With r²SCAN+rVV10, we obtain for H2 adsorbed on a full inhibitor layer of ethanol (bound by EtOH → C2H5O* + ½ H2; 5.4 per nm²) on bare Co(0001) (1.47 nm² cell) (remark: this method missed its lab check on layers' densities and losses; a bond of the adsorbed molecule is much longer than in the gas) a ΔE_ads for the molecularly adsorbed state (negative = stable) of -0.06 eV. Calculations on H2 adsorbed on amorphous WO3 with 4.1 OH per nm² (a model of tungsten's native oxide), carrying the product of MoO2(acac)2 → MoO2(acac)* + acac* (1.46 nm² cell) with rev-vdW-DF2//r²SCAN+rVV10 (remark: not checked against measurements; one patch of a glass that a learned potential made; the precursor's own reaction is doubtful) yield a ΔE_ads for the molecularly adsorbed state (negative = stable) of -0.08 eV. Calculations on tetrakis(dimethylamido)hafnium adsorbed on a full inhibitor layer of benzenethiol (bound by PhSH → C6H5S* + ½ H2; 2.0 per nm²) on bare W(110) slab (1.48 nm² cell) with rev-vdW-DF2//r²SCAN+rVV10 (remark: not checked against measurements) yield a ΔE_ads for the molecularly adsorbed state (negative = stable) of -0.73 eV. Calculations on MoO2Cl2 adsorbed on a full inhibitor layer of (dimethylamino)trimethylsilane (bound by SiMe3(NMe2) → SiC5H14N* + ½ H2; 2.2 per nm²) on bare Ru(101̄0) slab (0.92 nm² cell) with optB88-vdW//r²SCAN+rVV10 (remark: not checked against measurements; its electronic state is in doubt; r2SCAN+rVV10's magnetism here may be an artefact) yield a ΔE_ads for the molecularly adsorbed state (negative = stable) of -3.46 eV. With optB88-vdW//r²SCAN+rVV10, we obtain for tricarbonyl(trimethylenemethane)ruthenium adsorbed on a full inhibitor layer of (dimethylamino)trimethylsilane (bound by SiMe3(NMe2) + H* → SiC3H9* + C2H7N; 3.3 per nm²) on Si₀.₅Ge₀.₅(100) with OH on each dimer's Si and H on its Ge, on alternate sides of the row (1.22 nm² cell) (remark: not checked against measurements; one random arrangement of the alloy) a ΔE_ads for the molecularly adsorbed state (negative = stable) of -0.62 eV. Calculations on MoCl5 adsorbed on a full inhibitor layer of aniline (bound by aniline → aniline*; 1.3 per nm²), less one molecule per cell, on bare Ir(111) slab (1.59 nm² cell) with r²SCAN+rVV10 (remark: not checked against measurements) yield a ΔE_ads for the molecularly adsorbed state (negative = stable) of -4.37 eV. With r²SCAN+rVV10, we obtain for tricarbonyl(trimethylenemethane)ruthenium adsorbed on a full inhibitor layer of (dimethylamino)dimethyl(3,3,3-trifluoropropyl)silane (bound by SiMe2(C2H4CF3)(NMe2) + H* → SiC5H10F3* + C2H7N; 2.1 per nm²) on amorphous SiO2 with 4.1 OH per nm² (1.45 nm² cell) (remark: not checked against measurements; one patch of a glass that a learned potential made; the slab has a lower form) a ΔE_ads for the molecularly adsorbed state (negative = stable) of -0.65 eV. Calculations on (dimethylamino)dimethyl(3,3,3-trifluoropropyl)silane adsorbed on bare TiN(100) (1.16 nm² cell) with RPBE//r²SCAN+rVV10 (remark: not checked against measurements) yield a ΔE_ads for the molecularly adsorbed state (negative = stable) of 0.89 eV. Calculations on HfCl4 adsorbed on a full inhibitor layer of aniline (bound by aniline → C6H6N* + ½ H2; 3.0 per nm²) on bare Rh(111) slab (0.99 nm² cell) with rev-vdW-DF2//r²SCAN+rVV10 (remark: not checked against measurements; its electronic state is in doubt; r2SCAN+rVV10's magnetism here may be an artefact) yield a ΔE_ads for the molecularly adsorbed state (negative = stable) of -0.96 eV. With ωB97M-V//r²SCAN+rVV10, we obtain for tetrakis(ethylmethylamido)hafnium adsorbed on a full inhibitor layer of ethanol (bound by EtOH + OH* → C2H5O* + H2O; 5.9 per nm²) on amorphous HfO₂ with 6.7 OH per 100 Å² of surface (1.19 nm² cell) (remark: not checked against measurements; crowded by its periodic images; one patch of a glass that a learned potential made) a ΔE_ads for the molecularly adsorbed state (negative = stable) of -1.08 eV. Calculations on bis(cyclopentadienyl)dihydridomolybdenum adsorbed on a full inhibitor layer of acetic acid (bound by AcOH + NH2* → C2H3O2* + NH3; 4.3 per nm²) on amorphous Si₃N₄ with 4.3 NH₂ and 4.3 NH per 100 Å² of surface (1.16 nm² cell) with rev-vdW-DF2//r²SCAN+rVV10 (remark: not checked against measurements; one patch of a glass that a learned potential made; the slab has a lower form) yield a ΔE_ads for the molecularly adsorbed state (negative = stable) of -0.75 eV. With optB88-vdW//r²SCAN+rVV10, we obtain for (1-ethyl-1,4-cyclohexadiene)(ethylbenzene)ruthenium adsorbed on amorphous Si2N2O with 1.7 NH2, 3.4 OH and 3.4 NH per nm² (1.18 nm² cell) (remark: not checked against measurements; one patch of a glass that a learned potential made; the slab has a lower form) a ΔE_ads for the molecularly adsorbed state (negative = stable) of -1.17 eV.